Relaxed structures from a DFT study of SiCl2SiCl3 adsorbed on Si-terminated IrSi(011) (axes b < a < c) precovered with 10.2 P per nm²

They can include metastable forms and reference structures, such as a clean host or a free molecule. Learned potentials proposed many of the starting structures, and made any amorphous part.

A slab (Cl5Ir48P16Si50), relaxed in rev-vdW-DF2 with the first 48 atoms held:
119
Lattice="13.176 0 0 -5.5698 11.9409 0 0 0 27.5" pbc="T T F"
Si 6.923 2.416 6
Si -0.296 2.818 6
Si 2.237 5.401 6
Si 8.194 5.803 6
Si -2.449 8.386 6
Si 3.507 8.788 6
Si 6.04 11.371 6
Si -1.179 11.774 6
Ir 0.398 0.6 6.788
Ir 4.62 2.107 6.788
Ir 8.888 3.585 6.788
Ir -0.066 5.092 6.788
Ir 4.201 6.571 6.788
Ir 8.423 8.078 6.788
Ir -0.485 9.556 6.788
Ir 3.737 11.063 6.788
Ir 6.696 0.194 7.05
Ir 10.963 1.672 7.05
Ir 2.009 3.179 7.05
Ir 6.277 4.657 7.05
Ir -2.677 6.164 7.05
Ir 1.59 7.643 7.05
Ir 5.812 9.15 7.05
Ir -3.096 10.628 7.05
Si 2.703 0.961 7.837
Si 8.66 1.364 7.837
Si 11.193 3.947 7.837
Si 3.973 4.349 7.837
Si 6.506 6.932 7.837
Si -0.713 7.334 7.837
Si 1.82 9.917 7.837
Si 7.777 10.319 7.837
Si 12.434 0.724 8.916
Si 5.215 1.126 8.916
Si 7.747 3.709 8.916
Si 0.528 4.111 8.916
Si 3.061 6.694 8.916
Si 9.018 7.096 8.916
Si -1.625 9.68 8.916
Si 4.331 10.082 8.916
Ir 10.131 0.415 9.704
Ir 1.222 1.894 9.704
Ir 5.444 3.401 9.704
Ir 9.712 4.879 9.704
Ir 0.758 6.386 9.704
Ir 5.025 7.864 9.704
Ir -3.929 9.371 9.704
Ir 0.339 10.849 9.704
Ir 7.099 5.943 9.933
Ir 3.318 0.003 10.041
Ir 7.544 1.549 10.026
Ir -1.35 3.012 10.026
Ir 2.85 4.506 10.011
Ir 2.454 8.979 10.034
Ir 6.661 10.461 10.011
Ir -1.828 7.523 10.054
Si 9.548 2.683 10.717
Si -1.193 5.317 10.726
Si 0.189 8.636 10.72
Si 2.606 11.286 10.709
Si -4.509 11.593 10.743
Si 3.497 2.306 10.758
Si 4.868 5.624 10.759
Si 7.322 8.197 10.824
Si 0.179 2.067 11.832
Si 6.017 2.536 11.849
Si 8.608 5.12 11.835
Si 1.379 5.474 11.833
Si 3.966 7.99 11.838
Si -0.777 11.008 11.848
Si 5.139 11.453 11.813
Si -3.336 8.505 11.864
Ir 6.724 0.301 12.69
Ir 11.013 1.782 12.683
Ir -2.65 6.273 12.732
Ir 1.666 7.728 12.716
Ir 5.835 9.288 12.717
Ir 8.29 2.705 12.774
Ir 2.08 3.31 12.771
Ir -0.625 4.212 12.792
Ir 6.396 4.845 12.773
Ir -1.059 8.688 12.796
Ir 3.161 10.177 12.772
Ir 7.424 11.737 12.798
Ir 4.054 1.257 12.881
Ir 3.685 5.714 12.889
Ir -3.064 10.728 12.975
Ir 7.914 7.383 13.117
Si 9.067 0.55 13.614
Si 10.263 3.963 13.607
Si -0.277 6.503 13.636
Si 8.114 9.626 13.575
Si 0.911 9.963 13.624
Si 1.749 1.06 13.728
Si 4.458 3.541 13.709
Si 5.583 7.032 13.756
P 5.502 0.729 14.632
P 11.931 0.841 14.62
P 0.75 3.776 14.632
P 7.375 3.792 14.629
P 2.587 6.785 14.642
P 4.529 9.757 14.609
P 9.389 6.595 14.744
P -1.891 9.703 14.722
P 4.534 11.843 15.626
P 0.612 1.763 15.682
P 5.61 2.817 15.664
P 9.32 4.497 15.666
P 0.752 5.852 15.657
P 4.413 7.768 15.692
P 0.005 10.623 15.674
P -2.465 7.921 16.06
Cl 7.648 9.882 16.32
Si -4.014 8.864 17.386
Cl 6.901 6.055 17.722
Cl -3.075 10.294 18.537
Si 8.024 7.385 18.815
Cl 9.421 6.349 19.899
Cl 6.783 8.427 20.066

A slab (Cl5Ir48P16Si50), relaxed in rev-vdW-DF2 with the first 48 atoms held:
119
Lattice="13.176 0 0 -5.5698 11.9409 0 0 0 27.5" pbc="T T F"
Si 6.923 2.416 6
Si -0.296 2.818 6
Si 2.237 5.401 6
Si 8.194 5.803 6
Si -2.449 8.386 6
Si 3.507 8.788 6
Si 6.04 11.371 6
Si -1.179 11.774 6
Ir 0.398 0.6 6.788
Ir 4.62 2.107 6.788
Ir 8.888 3.585 6.788
Ir -0.066 5.092 6.788
Ir 4.201 6.571 6.788
Ir 8.423 8.078 6.788
Ir -0.485 9.556 6.788
Ir 3.737 11.063 6.788
Ir 6.696 0.194 7.05
Ir 10.963 1.672 7.05
Ir 2.009 3.179 7.05
Ir 6.277 4.657 7.05
Ir -2.677 6.164 7.05
Ir 1.59 7.643 7.05
Ir 5.812 9.15 7.05
Ir -3.096 10.628 7.05
Si 2.703 0.961 7.837
Si 8.66 1.364 7.837
Si 11.193 3.947 7.837
Si 3.973 4.349 7.837
Si 6.506 6.932 7.837
Si -0.713 7.334 7.837
Si 1.82 9.917 7.837
Si 7.777 10.319 7.837
Si 12.434 0.724 8.916
Si 5.215 1.126 8.916
Si 7.747 3.709 8.916
Si 0.528 4.111 8.916
Si 3.061 6.694 8.916
Si 9.018 7.096 8.916
Si -1.625 9.68 8.916
Si 4.331 10.082 8.916
Ir 10.131 0.415 9.704
Ir 1.222 1.894 9.704
Ir 5.444 3.401 9.704
Ir 9.712 4.879 9.704
Ir 0.758 6.386 9.704
Ir 5.025 7.864 9.704
Ir -3.929 9.371 9.704
Ir 0.339 10.849 9.704
Ir 3.317 0.003 9.991
Ir 7.535 1.527 10.025
Ir -1.36 3.002 10.038
Ir 2.849 4.497 10.032
Ir 7.136 5.994 10.005
Ir -1.836 7.501 10.019
Ir 2.449 8.973 10.015
Ir 6.654 10.49 10.024
Si -1.196 5.301 10.726
Si 4.868 5.638 10.7
Si 7.299 8.287 10.718
Si 0.175 8.642 10.705
Si 2.601 11.274 10.731
Si -4.505 11.61 10.74
Si 3.512 2.271 10.786
Si 9.533 2.653 10.754
Si 0.151 2.022 11.844
Si 8.639 5.021 11.828
Si 1.322 5.448 11.826
Si 3.947 8.007 11.826
Si -3.364 8.475 11.829
Si -0.75 11.026 11.843
Si 5.142 11.444 11.837
Si 6.016 2.461 11.867
Ir 11.025 1.752 12.741
Ir 2.051 3.269 12.747
Ir 6.359 4.75 12.661
Ir -2.65 6.255 12.723
Ir 1.644 7.721 12.692
Ir 5.849 9.249 12.731
Ir -3.011 10.745 12.745
Ir 6.719 0.254 12.771
Ir -0.642 4.201 12.813
Ir 3.616 5.676 12.761
Ir 7.855 7.219 12.809
Ir -1.092 8.633 12.755
Ir 3.167 10.172 12.806
Ir 7.446 11.653 12.833
Ir 8.305 2.686 12.855
Ir 4.098 1.305 12.986
Si -0.285 6.497 13.649
Si 5.556 6.962 13.637
Si 9.089 0.51 13.671
Si 1.77 1.008 13.718
Si 4.4 3.582 13.696
Si 10.243 3.988 13.673
Si 8.212 9.494 13.673
Si 0.868 9.898 13.652
P 11.973 0.77 14.633
P 0.749 3.731 14.632
P 7.339 3.898 14.63
P 2.613 6.739 14.587
P 9.253 6.743 14.613
P -2.055 9.678 14.593
P 4.554 9.684 14.622
P 5.505 0.568 14.758
P 0.805 5.829 15.64
P 4.488 7.624 15.638
P -3.854 8.792 15.643
P -0.206 10.41 15.641
P 0.641 1.703 15.683
P 5.436 4.007 15.746
P 9.173 4.738 15.651
P 4.595 11.764 15.66
Si 5.473 2.505 17.444
Cl 3.808 1.271 17.558
Cl 7.258 1.488 17.68
Cl 3.492 4.992 18.992
Cl 6.818 5.31 19.203
Si 5.26 3.964 19.266
Cl 5.231 3.052 21.102

A slab (Cl5Ir48P16Si50), relaxed in rev-vdW-DF2 with the first 48 atoms held:
119
Lattice="13.176 0 0 -5.5698 11.9409 0 0 0 27.5" pbc="T T F"
Si 6.923 2.416 6
Si -0.296 2.818 6
Si 2.237 5.401 6
Si 8.194 5.803 6
Si -2.449 8.386 6
Si 3.507 8.788 6
Si 6.04 11.371 6
Si -1.179 11.774 6
Ir 0.398 0.6 6.788
Ir 4.62 2.107 6.788
Ir 8.888 3.585 6.788
Ir -0.066 5.092 6.788
Ir 4.201 6.571 6.788
Ir 8.423 8.078 6.788
Ir -0.485 9.556 6.788
Ir 3.737 11.063 6.788
Ir 6.696 0.194 7.05
Ir 10.963 1.672 7.05
Ir 2.009 3.179 7.05
Ir 6.277 4.657 7.05
Ir -2.677 6.164 7.05
Ir 1.59 7.643 7.05
Ir 5.812 9.15 7.05
Ir -3.096 10.628 7.05
Si 2.703 0.961 7.837
Si 8.66 1.364 7.837
Si 11.193 3.947 7.837
Si 3.973 4.349 7.837
Si 6.506 6.932 7.837
Si -0.713 7.334 7.837
Si 1.82 9.917 7.837
Si 7.777 10.319 7.837
Si 12.434 0.724 8.916
Si 5.215 1.126 8.916
Si 7.747 3.709 8.916
Si 0.528 4.111 8.916
Si 3.061 6.694 8.916
Si 9.018 7.096 8.916
Si -1.625 9.68 8.916
Si 4.331 10.082 8.916
Ir 10.131 0.415 9.704
Ir 1.222 1.894 9.704
Ir 5.444 3.401 9.704
Ir 9.712 4.879 9.704
Ir 0.758 6.386 9.704
Ir 5.025 7.864 9.704
Ir -3.929 9.371 9.704
Ir 0.339 10.849 9.704
Ir 3.334 0.019 10.037
Ir 7.538 1.53 10.033
Ir -1.355 2.996 10.018
Ir 2.854 4.517 10.047
Ir 7.127 5.981 10.025
Ir -1.838 7.503 10.015
Ir 2.435 8.957 10.032
Ir 6.659 10.49 10.002
Si 3.475 2.325 10.745
Si 9.555 2.649 10.72
Si -1.174 5.304 10.701
Si 7.306 8.283 10.703
Si 0.183 8.605 10.743
Si 2.609 11.259 10.727
Si -4.506 11.609 10.712
Si 4.855 5.64 10.753
Si 0.168 2.012 11.835
Si 6.004 2.468 11.834
Si 8.621 4.986 11.824
Si 3.894 7.965 11.845
Si -3.345 8.442 11.828
Si -0.741 10.966 11.838
Si 5.118 11.418 11.819
Si 1.337 5.47 11.878
Ir 5.845 9.233 12.638
Ir 6.734 0.271 12.731
Ir 11.009 1.709 12.715
Ir -0.661 4.135 12.743
Ir 6.334 4.721 12.733
Ir -2.627 6.238 12.689
Ir -3.038 10.692 12.737
Ir 4.041 1.196 12.802
Ir 8.307 2.676 12.796
Ir 2.057 3.287 12.829
Ir 7.855 7.16 12.774
Ir -1.05 8.662 12.814
Ir 3.145 10.13 12.811
Ir 7.432 11.627 12.782
Ir 3.625 5.705 12.862
Ir 1.627 7.685 12.907
Si 10.243 3.957 13.636
Si 5.6 6.969 13.646
Si 8.192 9.451 13.636
Si 9.072 0.495 13.653
Si 1.748 0.967 13.671
Si 4.397 3.498 13.682
Si -0.336 6.453 13.689
Si 0.856 9.944 13.705
P 5.44 0.738 14.612
P 11.953 0.712 14.597
P 0.612 3.592 14.638
P 7.308 3.743 14.617
P 9.256 6.69 14.588
P -2.095 9.711 14.63
P 4.624 9.692 14.568
P 2.756 6.81 14.772
P 9.196 4.658 15.638
P 4.705 7.739 15.629
P -3.926 8.759 15.634
P 4.602 11.729 15.627
P 0.593 1.603 15.651
P 5.501 2.793 15.654
P -0.246 10.682 15.67
P -0.196 5.295 15.759
Cl 3.153 4.741 17.38
Si 1.265 5.593 17.477
Cl 2.338 9.204 17.565
Cl -0.801 8.241 18.254
Si 1.194 7.733 18.446
Cl 0.308 4.484 18.967
Cl 1.699 7.681 20.428

A slab (Cl5Ir48P16Si50), relaxed in rev-vdW-DF2 with the first 48 atoms held:
119
Lattice="13.176 0 0 -5.5698 11.9409 0 0 0 27.5" pbc="T T F"
Si 6.923 2.416 6
Si -0.296 2.818 6
Si 2.237 5.401 6
Si 8.194 5.803 6
Si -2.449 8.386 6
Si 3.507 8.788 6
Si 6.04 11.371 6
Si -1.179 11.774 6
Ir 0.398 0.6 6.788
Ir 4.62 2.107 6.788
Ir 8.888 3.585 6.788
Ir -0.066 5.092 6.788
Ir 4.201 6.571 6.788
Ir 8.423 8.078 6.788
Ir -0.485 9.556 6.788
Ir 3.737 11.063 6.788
Ir 6.696 0.194 7.05
Ir 10.963 1.672 7.05
Ir 2.009 3.179 7.05
Ir 6.277 4.657 7.05
Ir -2.677 6.164 7.05
Ir 1.59 7.643 7.05
Ir 5.812 9.15 7.05
Ir -3.096 10.628 7.05
Si 2.703 0.961 7.837
Si 8.66 1.364 7.837
Si 11.193 3.947 7.837
Si 3.973 4.349 7.837
Si 6.506 6.932 7.837
Si -0.713 7.334 7.837
Si 1.82 9.917 7.837
Si 7.777 10.319 7.837
Si 12.434 0.724 8.916
Si 5.215 1.126 8.916
Si 7.747 3.709 8.916
Si 0.528 4.111 8.916
Si 3.061 6.694 8.916
Si 9.018 7.096 8.916
Si -1.625 9.68 8.916
Si 4.331 10.082 8.916
Ir 10.131 0.415 9.704
Ir 1.222 1.894 9.704
Ir 5.444 3.401 9.704
Ir 9.712 4.879 9.704
Ir 0.758 6.386 9.704
Ir 5.025 7.864 9.704
Ir -3.929 9.371 9.704
Ir 0.339 10.849 9.704
Ir 3.333 0.017 10.016
Ir 7.538 1.534 10.024
Ir -1.369 2.988 9.991
Ir 2.849 4.512 10.025
Ir 7.13 5.987 10.038
Ir -1.837 7.483 10.032
Ir 2.45 8.979 10.005
Ir 6.653 10.486 10.019
Si 3.485 2.319 10.731
Si 9.554 2.655 10.74
Si 7.294 8.286 10.726
Si 0.181 8.624 10.7
Si 2.612 11.273 10.718
Si -4.511 11.627 10.705
Si -1.175 5.256 10.786
Si 4.847 5.638 10.754
Si 0.133 2.07 11.843
Si 6.025 2.488 11.837
Si 8.641 5.007 11.844
Si 3.952 8.006 11.828
Si -3.364 8.434 11.826
Si -0.739 10.992 11.826
Si 5.125 11.46 11.829
Si 1.33 5.447 11.867
Ir 6.732 0.293 12.731
Ir 11.049 1.789 12.745
Ir 6.339 4.737 12.741
Ir -2.636 6.254 12.747
Ir 1.673 7.735 12.661
Ir 5.84 9.241 12.723
Ir -3.043 10.707 12.692
Ir 4.05 1.216 12.806
Ir 8.33 2.697 12.833
Ir 2.033 3.239 12.771
Ir 7.847 7.186 12.813
Ir -1.07 8.662 12.761
Ir 3.169 10.204 12.809
Ir 7.397 11.619 12.755
Ir 3.619 5.671 12.855
Ir -0.588 4.291 12.987
Si 8.204 9.482 13.649
Si 0.869 9.947 13.637
Si 9.096 0.538 13.673
Si 1.752 0.943 13.652
Si 4.403 3.495 13.671
Si 10.259 3.993 13.718
Si -0.286 6.567 13.696
Si 5.557 6.974 13.672
P 5.437 0.728 14.622
P 12.004 0.722 14.593
P 7.287 3.756 14.633
P 9.239 6.716 14.632
P 2.654 6.883 14.63
P -2.073 9.725 14.587
P 4.567 9.728 14.613
P 0.819 3.554 14.758
P 0.677 1.454 15.641
P -3.882 8.815 15.64
P -0.198 10.61 15.638
P 4.636 11.777 15.643
P 5.479 2.809 15.66
P 9.13 4.689 15.683
P 0.751 6.994 15.746
P 4.487 7.723 15.651
Si 0.789 5.495 17.447
Cl -0.876 4.262 17.561
Cl 2.574 4.477 17.682
Cl -1.189 7.987 18.988
Cl 2.138 8.303 19.197
Si 0.579 6.959 19.265
Cl 0.548 6.052 21.103

A slab (Cl5Ir48P16Si50), relaxed in rev-vdW-DF2 with the first 48 atoms held:
119
Lattice="13.176 0 0 -5.5698 11.9409 0 0 0 27.5" pbc="T T F"
Si 6.923 2.416 6
Si -0.296 2.818 6
Si 2.237 5.401 6
Si 8.194 5.803 6
Si -2.449 8.386 6
Si 3.507 8.788 6
Si 6.04 11.371 6
Si -1.179 11.774 6
Ir 0.398 0.6 6.788
Ir 4.62 2.107 6.788
Ir 8.888 3.585 6.788
Ir -0.066 5.092 6.788
Ir 4.201 6.571 6.788
Ir 8.423 8.078 6.788
Ir -0.485 9.556 6.788
Ir 3.737 11.063 6.788
Ir 6.696 0.194 7.05
Ir 10.963 1.672 7.05
Ir 2.009 3.179 7.05
Ir 6.277 4.657 7.05
Ir -2.677 6.164 7.05
Ir 1.59 7.643 7.05
Ir 5.812 9.15 7.05
Ir -3.096 10.628 7.05
Si 2.703 0.961 7.837
Si 8.66 1.364 7.837
Si 11.193 3.947 7.837
Si 3.973 4.349 7.837
Si 6.506 6.932 7.837
Si -0.713 7.334 7.837
Si 1.82 9.917 7.837
Si 7.777 10.319 7.837
Si 12.434 0.724 8.916
Si 5.215 1.126 8.916
Si 7.747 3.709 8.916
Si 0.528 4.111 8.916
Si 3.061 6.694 8.916
Si 9.018 7.096 8.916
Si -1.625 9.68 8.916
Si 4.331 10.082 8.916
Ir 10.131 0.415 9.704
Ir 1.222 1.894 9.704
Ir 5.444 3.401 9.704
Ir 9.712 4.879 9.704
Ir 0.758 6.386 9.704
Ir 5.025 7.864 9.704
Ir -3.929 9.371 9.704
Ir 0.339 10.849 9.704
Ir 3.331 0.016 10.018
Ir 7.531 1.516 9.988
Ir -1.376 2.99 10.034
Ir 2.852 4.521 10.016
Ir 7.13 5.98 10.036
Ir -1.829 7.506 10
Ir 2.448 8.972 10.025
Ir 6.657 10.486 10.036
Si 3.515 2.321 10.702
Si -1.191 5.3 10.703
Si 4.877 5.626 10.736
Si 0.178 8.626 10.718
Si 2.61 11.275 10.738
Si -4.504 11.607 10.721
Si 9.502 2.649 10.793
Si 7.307 8.27 10.751
Si 0.128 2.014 11.825
Si 6.073 2.503 11.849
Si 1.341 5.47 11.826
Si 3.951 8.001 11.834
Si -3.343 8.46 11.824
Si -0.706 10.986 11.829
Si 5.129 11.444 11.842
Si 8.615 4.998 11.873
Ir 6.769 0.329 12.749
Ir 2.051 3.262 12.687
Ir -2.627 6.28 12.651
Ir 1.665 7.717 12.73
Ir 5.858 9.237 12.728
Ir -3.022 10.693 12.712
Ir 4.04 1.169 12.75
Ir 11.026 1.748 12.755
Ir -0.637 4.19 12.777
Ir 6.334 4.707 12.82
Ir 3.636 5.677 12.803
Ir -1.017 8.682 12.814
Ir 3.166 10.18 12.827
Ir 7.44 11.642 12.805
Ir 7.857 7.172 12.856
Ir 8.391 2.772 13.006
Si 1.765 0.994 13.641
Si 4.351 3.48 13.644
Si -0.281 6.489 13.64
Si 9.102 0.529 13.721
Si 10.308 4.026 13.718
Si 5.554 6.96 13.677
Si 8.212 9.485 13.662
Si 0.889 9.968 13.675
P 5.388 0.741 14.592
P 12.004 0.754 14.629
P 0.762 3.72 14.59
P 2.607 6.73 14.62
P 9.384 6.842 14.616
P 4.572 9.681 14.62
P -2.047 9.755 14.61
P 7.131 3.696 14.794
P 0.707 1.692 15.636
P 5.242 2.723 15.635
P 0.773 5.798 15.639
P -3.839 8.848 15.642
P -0.223 10.682 15.643
P 4.469 7.656 15.657
P 4.648 11.722 15.677
P 10.246 5.204 15.779
Cl 6.946 5.84 17.444
Si 8.826 4.979 17.539
Cl 7.682 1.398 17.602
Cl 10.857 2.279 18.226
Si 8.879 2.825 18.478
Cl 9.828 6.077 18.999
Cl 8.431 2.864 20.474

A slab (Cl5Ir48P16Si50), relaxed in rev-vdW-DF2 with the first 48 atoms held:
119
Lattice="13.176 0 0 -5.5698 11.9409 0 0 0 27.5" pbc="T T F"
Si 6.923 2.416 6
Si -0.296 2.818 6
Si 2.237 5.401 6
Si 8.194 5.803 6
Si -2.449 8.386 6
Si 3.507 8.788 6
Si 6.04 11.371 6
Si -1.179 11.774 6
Ir 0.398 0.6 6.788
Ir 4.62 2.107 6.788
Ir 8.888 3.585 6.788
Ir -0.066 5.092 6.788
Ir 4.201 6.571 6.788
Ir 8.423 8.078 6.788
Ir -0.485 9.556 6.788
Ir 3.737 11.063 6.788
Ir 6.696 0.194 7.05
Ir 10.963 1.672 7.05
Ir 2.009 3.179 7.05
Ir 6.277 4.657 7.05
Ir -2.677 6.164 7.05
Ir 1.59 7.643 7.05
Ir 5.812 9.15 7.05
Ir -3.096 10.628 7.05
Si 2.703 0.961 7.837
Si 8.66 1.364 7.837
Si 11.193 3.947 7.837
Si 3.973 4.349 7.837
Si 6.506 6.932 7.837
Si -0.713 7.334 7.837
Si 1.82 9.917 7.837
Si 7.777 10.319 7.837
Si 12.434 0.724 8.916
Si 5.215 1.126 8.916
Si 7.747 3.709 8.916
Si 0.528 4.111 8.916
Si 3.061 6.694 8.916
Si 9.018 7.096 8.916
Si -1.625 9.68 8.916
Si 4.331 10.082 8.916
Ir 10.131 0.415 9.704
Ir 1.222 1.894 9.704
Ir 5.444 3.401 9.704
Ir 9.712 4.879 9.704
Ir 0.758 6.386 9.704
Ir 5.025 7.864 9.704
Ir -3.929 9.371 9.704
Ir 0.339 10.849 9.704
Ir 3.32 0.015 10.024
Ir 7.543 1.539 10.026
Ir -1.354 3.003 10.042
Ir 2.856 4.514 10.018
Ir 7.134 5.988 10.028
Ir -1.831 7.503 10.038
Ir 2.451 8.977 10.026
Ir 6.651 10.478 10.002
Si 3.499 2.312 10.738
Si 9.563 2.651 10.743
Si 4.863 5.639 10.741
Si 7.298 8.288 10.743
Si 0.184 8.627 10.728
Si 2.623 11.279 10.719
Si -1.183 5.297 10.754
Si -4.533 11.608 10.76
Si 6.04 2.506 11.835
Si 8.651 5.032 11.84
Si 1.355 5.477 11.833
Si 3.973 8.009 11.834
Si -3.348 8.466 11.838
Si -0.737 10.998 11.83
Si 5.172 11.464 11.841
Si 0.144 2.052 11.856
Ir 6.744 0.298 12.708
Ir 2.069 3.29 12.736
Ir 6.369 4.753 12.743
Ir -2.628 6.274 12.746
Ir 1.676 7.726 12.713
Ir 5.871 9.276 12.743
Ir -3.007 10.714 12.745
Ir 4.074 1.245 12.839
Ir 11.047 1.754 12.792
Ir 8.339 2.701 12.823
Ir 3.671 5.695 12.847
Ir 7.86 7.216 12.843
Ir -1.041 8.673 12.812
Ir 3.164 10.164 12.786
Ir -0.618 4.227 12.862
Ir 7.496 11.691 12.911
Si 1.817 1.002 13.637
Si 0.883 9.963 13.649
Si 9.07 0.516 13.657
Si 4.444 3.523 13.686
Si 10.262 3.993 13.686
Si -0.272 6.529 13.664
Si 5.574 6.994 13.686
Si 8.229 9.49 13.698
P 5.491 0.743 14.631
P 7.325 3.772 14.633
P 9.264 6.718 14.644
P 2.62 6.785 14.629
P -2.049 9.734 14.637
P 4.533 9.704 14.618
P 11.866 0.697 14.695
P 0.868 3.889 14.655
P 0.696 1.919 15.574
P 5.54 2.834 15.668
P 9.184 4.677 15.674
P 0.793 5.94 15.678
P 4.469 7.696 15.664
P -3.852 8.801 15.68
P -0.164 10.645 15.653
P 4.423 11.703 15.671
Si 0.498 1.885 17.806
Cl 3.132 4.276 18.183
Cl -1.001 3.202 18.314
Cl 7.606 11.892 18.313
Cl 3.863 0.995 18.428
Si 2.493 2.455 18.885
Cl 2.254 2.56 20.915
